Calculated properties

HSE06 on r2SCAN+rVV10 geometries predicts that an isolated slab with 8 metal-atom layers built from bulk ferroelectric Pca21 ZrO2 in the (101) orientation (polar axis c, in-plane lattice relaxed, with areas as cut, with 1 × (OH⁻ added on the positive face and H⁺ added on the negative face) per 37 Å² cell) (remark: not checked against measurements; sensitive to the arrangement of H; the k-mesh can miss a band edge) has an electron affinity (from the bulk band edge, polarization's positive face) of 1.38 eV and an electron affinity (from the bulk band edge, polarization's negative face) of 1.42 eV.